- methyl-functionalized amorphous SiO2 (model of SiOCH) with 2.8 Si-CH3/nm² and 1.4 OH/nm², RuO4 adsorbed on a full inhibitor layer of HCOOH (bound by HCOOH + OH* → CHO2* + H2O; 1.4 per nm²), 1.45 nm² cell: transition-state theory on optB88-vdW//r²SCAN+rVV10 (remark: not checked against measurements; one patch of a glass that a learned potential made; the slab may have a lower form; with estimated vibrations) activation energy of non-dissociative desorption at 250 °C (Arrhenius) 0.51 eV, log10 of the molecular desorption rate constant in s⁻¹ at 150 °C 9.3, log10 of the molecular desorption rate constant in s⁻¹ at 250 °C 10.5, log10 of the molecular desorption rate constant in s⁻¹ at 350 °C 11.3